Q: What does r2SCAN give for HfK2S4Y (space group P2/m, #10)?
A: The first-neighbor distance r(Hf–S) is 2.60 angstrom, the first-neighbor distance r(Y–S) is 2.73 angstrom and the first-neighbor distance r(K–S) is 3.08 angstrom.

Q: What does r2SCAN give for Mg2NbPt9 (space group P4/mmm, #123)?
A: The absorptive part of the interband relative permittivity at 3 eV is 18 and the absorptive part of the interband relative permittivity at 5 eV is 6.0.

Task: estimate the r2SCAN result for Sc8Ni2In (space group C2/m).
Answer: mean Bader effective charge QB of Sc 0.92 e, mean Bader effective charge QB of Ni -2.67 e and mean Bader effective charge QB of In -1.98 e

Task: estimate the r²SCAN shifted to the HSE06 gap result for Na5US5 (space group C2/m).
Answer: computed E_onset − Eg 0.44 eV, direct absorption edge (α = 10 μm⁻¹) 3.21 eV, absorption coefficient at 589 nm from direct transitions 0.00 per μm and ideal solar cell efficiency for a 0.5 μm thick absorber with direct absorption only 3.1 %

Q: What does r²SCAN+rVV10 give for C15H8ClNO2 (space group P-1, #2)?
A: The energy separation between the two highest valence bands is 0.06 eV.

Q: What does r2SCAN give for Pd5Ag2Au5 (space group C2/m) (remark: metallic, and in good metals electrons carry most of the heat)?
A: The bulk-to-shear modulus ratio is 3.91, the longitudinal sound velocity is 3.78 km/s, the transverse sound velocity is 1.65 km/s, the Debye-averaged speed of sound is 1.86 km/s, the Debye characteristic temperature is 219 K and the lower limit of lattice thermal conductivity is 0.61 W/mK.

Task: estimate the r²SCAN + SOC result for CuIrS2 (space group C2/m, #12).
Answer: SOC-corrected r2SCAN band gap 0.53 eV

Q: What does r²SCAN+rVV10 give for AgBiBr5Cs (space group C2/c, #15)?
A: The convex hull distance ΔE_hull is 57 meV/atom, the cohesive energy is 2.76 eV atom⁻¹, the mass per unit volume is 4.79 g cm⁻³ and the formation energy with SOC is -0.973 eV atom⁻¹.